- Fe2BiSbO8 in Immm, +0.8% uniaxial strain along [100]: HSE (remark: doubtful: two programs disagree under PBEsol) shortest center-to-vertex distance in the Fe coordination polyhedron 2.012 Å
- D019 Fe3Sn in P63/mmc, [11-20], [0001] shear strain component = +3.6%: r²SCAN (remark: doubtful: two programs disagree under PBEsol) shortest center-to-vertex distance in the Fe coordination polyhedron 2.473 Å
- Fe5Ga in C2/m: r²SCAN shortest center-to-vertex distance in the Fe coordination polyhedron 2.432 Å, longest Fe bond length in the first coordination shell 2.971 Å